We ran r²SCAN on an Y atom occupying a La lattice site complexed with an O monovacancy in A-type lanthanum oxide (charge 0, on the O site with 6 La at 2.73 Å) (remark: such values missed their lab check, which had only other elements) and found that its initial-state La 3d BE shift vs. the perfect crystal (avg. of 4 atoms, 3.1 Å from defect center) is -0.12 eV, its La 3d E$_{B}$(defective) − E$_{B}$(pristine) in the initial-state picture for an atom 4.2 Å from the defect centre is -0.12 eV and its La 3d E$_{B}$(defective) − E$_{B}$(pristine) in the initial-state picture for an atom 5.1 Å from the defect centre is 0.04 eV.